Calculated properties

Ba4Ru3TaO12 (#166) was studied in r2SCAN meta-GGA, where its atomic volume equals 13.8 Å³/atom.

Within r2SCAN+rVV10, CuAu-ordered InGaSb2 is found to have an atomic volume of 31.5 Å³/atom.

Within r2SCAN meta-GGA, CsK2ReO4 (#82) is found to have an atomic volume of 20.8 Å³/atom.

Within r2SCAN+rVV10, SbS6IF6 (P2/c) is found to have an atomic volume of 20.6 Å³/atom.

Within r2SCAN meta-GGA, Sc2NpO6 (#136) is found to have an atomic volume of 12.8 Å³/atom.

Within r2SCAN meta-GGA, SrPa9O20 (P-1) is found to have an atomic volume of 13.7 Å³/atom.

Pd2NiAl (#225) was studied in r2SCAN meta-GGA, where its atomic volume equals 13.3 Å³/atom.

Sc20Si12C (#10) was studied in r2SCAN meta-GGA, where its atomic volume equals 19.1 Å³/atom.

Within r2SCAN meta-GGA, Fe3PdP4 (#6) is found to have an atomic volume of 12.1 Å³/atom.

Within r2SCAN meta-GGA, Fe3Co4Al (P4/mmm) is found to have an atomic volume of 11.4 Å³/atom.

Within r2SCAN+rVV10, CsRbCdCl4 (#107) is found to have an atomic volume of 31.9 Å³/atom.

La2ZnTi2O8 (#115) was studied in r2SCAN meta-GGA, where its atomic volume equals 13.3 Å³/atom.

Within r2SCAN meta-GGA, La3Ce2PuN6 (#12) is found to have an atomic volume of 17.1 Å³/atom.

YAu4Sn (#191) was studied in r2SCAN meta-GGA, where its atomic volume equals 20.7 Å³/atom.

CoIr3 (Pm-3m) was studied in r2SCAN meta-GGA, where its atomic volume equals 13.5 Å³/atom.

TiTa4Se8 (#194) was studied in r2SCAN meta-GGA, where its atomic volume equals 20.9 Å³/atom.